Li$_{18}$ZnNi$_{3}$Mn$_{4}$(CO$_{3}$)$_{8}$F$_{18}$ (P3) by harmonic phonons (r2SCAN, with PBEsol+U's Born charges) => zero-point energy by r2SCAN 85.7 meV per atom, top of the phonon spectrum by r2SCAN 1536 cm⁻¹, lowest phonon among the waves that double the cell (negative if imaginary) by r2SCAN 16 cm⁻¹, ratio of the lowest phonon gap's upper edge to its lower (1 if there is no gap) by r2SCAN 1.02